Computed values

PBEsol predicts that In₅GaP₄Sb₂ (C222) has a formation energy of -0.14 eV per atom.

vdW-DF-C09 predicts that Ba₃SrO₃ (R3m) has a formation energy of -2.36 eV per atom.

PET-OMAD-S (machine-learned potential) predicts that ZrRuSi (Pnma) has a formation energy of -0.96 eV per atom.

r2SCAN predicts that TiOsCoGa (F-43m) has a formation energy of -0.48 eV per atom.

PET-OMAD-S (machine-learned potential) predicts that Na₂PbI₄ (Cmmm) has a formation energy of -1.12 eV per atom.

TM gives Ge₂Si₂C (R3m) (remark: doubtful: it includes the strain energy of another functional's geometry) a formation energy of 0.35 eV per atom.

r2SCAN gives GaAl₂P₂As (I4̄m2) a formation energy of -0.62 eV per atom.

r2SCAN predicts that Ca2Zn3Si (R-3m) has a formation energy of -0.30 eV per atom.

r²SCAN+rVV10 predicts that SnTaS₃Se (P3m1) has a formation energy of -0.82 eV per atom.

HSE06+D3(BJ) gives Pt3S4TeSe (Cm) (remark: doubtful: it relaxed to a cell whose proportions differ from the given one's by over 8%) a formation energy of -0.48 eV per atom.

PET-MAD-S 1.6 (machine-learned potential) predicts that Cs₂SiCl₄Br₂ (I4/mmm) has a formation energy of -1.71 eV per atom.

r2SCAN predicts that Al₇P₆As (R3m) has a formation energy of -0.73 eV per atom.

HSE06 predicts that Sr₄Ga₂Al (R3̄m) has a formation energy of -0.20 eV per atom.

BLYP gives Hf₃Ti₂In (Cmmm) (remark: doubtful: it includes the strain energy of another functional's geometry) a formation energy of -0.01 eV per atom.

GAM gives RuSn₂ (I4/mcm) a formation energy of -0.22 eV per atom.

r2SCAN predicts that Sc₄N₂SbTe (P6̄m2) has a formation energy of -1.47 eV per atom.